DFT results

| crystal | symmetry | theory | result |
|---|---|---|---|
| Li₂TaNbO₆ | C2 | PBE | mean separation ⟨d⟩ between lithium and its 4 closest neighbors 2.065 angstrom |
| NaLi₃Nb₄O₁₂ | C2 | r2SCAN | mean separation ⟨d⟩ between lithium and its 4 closest neighbors 2.074 angstrom; mean separation ⟨d⟩ between sodium and its 4 closest neighbors 2.474 angstrom |